{"compound": "Ta3MnFe2", "space_group": "P4/mmm", "method": "r2SCAN with spin-orbit coupling, self-consistent", "magnetic anisotropy energy density K calculated self-consistently with r²SCAN [MJ/m³]": 3.18, "self-consistent r2SCAN magnetic anisotropy energy per magnetic atom [meV]": 0.850}
{"compound": "LaTeI", "space_group": "Pnma", "method": "r2SCAN+D4", "formation energy [eV atom⁻¹]": -1.76}
{"compound": "NaPd2H2", "space_group": "#191", "method": "r2SCAN", "Fermi-level DOS projected onto H s states [per eV per atom of any kind]": 0.028}
{"compound": "Hf3ZrBN3", "space_group": "#221", "method": "r2SCAN", "shear modulus μ [GPa]": 175, "Young's modulus (Y) [GPa]": 424}
{"compound": "Rh3Si2", "space_group": "#164", "method": "r2SCAN", "ρ [g/cc]": 8.79, "formation energy with respect to competing phases [meV atom⁻¹]": -69, "E_coh [eV atom⁻¹]": 5.99, "DOS at the Fermi level [per eV per atom]": 0.23}
{"compound": "YRhSn", "space_group": "Pnma", "method": "r2SCAN", "ρ [g/cc]": 8.12, "formation energy with respect to competing phases [meV atom⁻¹]": -47, "E_coh [eV atom⁻¹]": 5.22, "DOS at the Fermi level [per eV per atom]": 0.51}
{"compound": "RbVBr3", "space_group": "P63/mmc", "method": "a test of r2SCAN+U+rVV10's magnetic order (no splitting calculated)", "HSE06-calculated average altermagnetic (AM) splitting of opposite-spin bands [eV]": 0.000}
{"compound": "CsCd2Se3", "space_group": "#1", "method": "r2SCAN+rVV10", "ρ [g/cc]": 5.00, "formation energy with respect to competing phases [meV atom⁻¹]": 67, "E_coh [eV atom⁻¹]": 2.77}
{"compound": "Ra2SrI6", "space_group": "#164", "method": "r2SCAN+rVV10", "formation energy [eV atom⁻¹]": -1.98}
{"compound": "LaHg2F7", "space_group": "Immm", "method": "r2SCAN", "atomic volume [A^3/atom]": 13.8}
{"compound": "ordered Cs1.5Rb1.5YF6", "space_group": "#146", "method": "r2SCAN", "magnetization M [μB/atom]": 0.00}
{"compound": "CrOCl", "space_group": "#59", "method": "r2SCAN+U+rVV10", "remark": "the magnetic order is undecided", "highest magnetic moment on any atom [μB]": 2.46, "spontaneous magnetization [T]": 0.74, "energetic preference for ferromagnetism over the lowest-lying alternative ordering [meV per magnetic atom]": 0.0}